First-principles data

crystal  symmetry  method  vibrational free energy (50 K) [meV/atom]  vibrational free energy (100 K) [meV/atom]  vibrational free energy (200 K) [meV/atom]  vibrational free energy (298 K) [meV/atom]  vibrational free energy (600 K) [meV/atom]  vibrational free energy (1000 K) [meV/atom]
Sr₂WMoO₆  P2₁/c  r2SCAN+U  58  56  45  26  -71  -256
SrRh₂As₂  I4/mmm  r2SCAN  27  22  0.0  -33  -178  -430
C₈H₁₂S₂  Cmce  r2SCAN+rVV10  226  225  219  211  168  76
Sr₂GeAsN  P2₁/m  r2SCAN  34  30  10  -21  -157  -396
Pb₂Te₃  C2/c  r2SCAN+rVV10  10  -2  -42  -94  -298  -629
Ta₄Fe₂N  Fd-3m  r2SCAN  42  39  24  -1  -118  -332
Mn₃ZnC  Pm-3m  r2SCAN  50  47  34  11  -99  -301
Ca₂B₂O₅  P2₁/c  r2SCAN  97  96  89  76  5  -141
AgCu₂PSe₄  I-42m  r2SCAN  27  21  -3  -38  -189  -448
NaAlSi₂O₆ jadeite  -  r2SCAN  94  93  88  78  14  -122
CaLaCoNbO6  Pc  r2SCAN+U  59  57  47  29  -64  -245
GeSe  R-3m  r2SCAN+rVV10  25  20  -3  -38  -187  -445
PdSeO₄  C2/c  r2SCAN  72  70  59  41  -48  -221
Na2CoCl4  Pnma  r2SCAN+U  28  23  1  -32  -177  -428
Rb6CaI8  R-3  r2SCAN+rVV10  10  -2  -41  -93  -295  -625
Zn2OS  I-42d  r2SCAN  48  46  32  10  -98  -298
half-Heusler LaPdBi  -  r2SCAN+rVV10  17  9  -20  -62  -235  -523
CaIrTeO₆  P-31c  r2SCAN  70  69  61  45  -37  -201
Cd₃ZnO₄  P-43m  r2SCAN  49  46  30  6  -108  -316
SnS₂  Fd-3m  r2SCAN  38  35  20  -6  -125  -343
Nd₂AlO₃N  I4mm  r2SCAN  64  63  54  37  -51  -223
Li₂CdSiO₄  Pmn2₁  r2SCAN  81  79  72  58  -17  -169
Na₃Ga(HPO₄)(PO₄)(OH)  C2/m  r2SCAN  108  106  98  83  7  -143
EuCuSeF  P4/nmm  r2SCAN  26  20  -3  -38  -188  -447